Simulation summary

* BaSrHf2O6 (Imm2), +3.38% shear strain between [100] and [010]: PBEsol (remark: doubtful) hole effective mass (harmonic mean over directions) 2.558 m0
* KSn2Cl5 (I4/mcm): PBEsol hole effective mass (harmonic mean over directions) 1.386 m0
* HgAsNI₂ (Amm2, #38): rev-vdW-DF2 hole effective mass (harmonic mean over directions) 0.761 m0
* ordered Sn₀.₂₅Si₀.₇₅C (Cm, #8): PBE hole effective mass (harmonic mean over directions) 0.673 m0
* dicesium oxide (R-3m, #166), +1.5% shear strain between [0001] and [1-100]: PBE+D3 (remark: doubtful: it relaxed to a cell whose proportions differ from the given one's by over 8%) hole effective mass (harmonic mean over directions) 2.086 m0, strain-induced change in total energy 0.064 meV atom⁻¹, shear stress component 0.044 GPa
* SrBaOSe (P4/mmm, #123): LDA (remark: doubtful) hole effective mass (harmonic mean over directions) 1.080 m0
* MgCdZn2S4 (P3m1), -2% uniaxial strain along [0001]: GLLB-SC hole effective mass (harmonic mean over directions) 0.617 m0
* Be5S4Te (I-4m2): PBE hole effective mass (harmonic mean over directions) 0.459 m0
* Zn3Ga2O6 (R3m), +1.5% shear strain between [11-20] and [1-100]: LDA hole effective mass (harmonic mean over directions) 0.889 m0
* Mg₃H₄O₅ (P-3m1, #164), +2% uniaxial strain along [1-100]: PBEsol+D3 hole effective mass (harmonic mean over directions) 1.242 m0
* ordered In₀.₇₅Ga₀.₂₅P (R3m, #160), +3% uniaxial strain along [0001]: r2SCAN hole effective mass (harmonic mean over directions) 0.181 m0
* ordered Cd₀.₂₅Zn₀.₇₅O (Pm, #6): r2SCAN hole effective mass (harmonic mean over directions) 0.425 m0
* WSSe, 2D sheet, +1% uniaxial strain in its plane, at right angles to a shortest lattice vector: RPBE hole effective mass (harmonic mean over directions) 0.422 m0
* ordered Hf₀.₇₅Zr₀.₂₅O₂ (P-4m2, #115), +3% biaxial strain in the (110) plane: PBE (remark: doubtful) hole effective mass (harmonic mean over directions) 1.325 m0
* CdPb₂SeTe₂ (P-3m1, #164): PBE (remark: doubtful: the gap is so narrow that the bands may be inverted) hole effective mass (harmonic mean over directions) 0.464 m0
* Zn₂Hg₃S₃Se₂ (R3m, #160): revTPSS (remark: doubtful: the gap is so narrow that the bands may be inverted) hole effective mass (harmonic mean over directions) 0.078 m0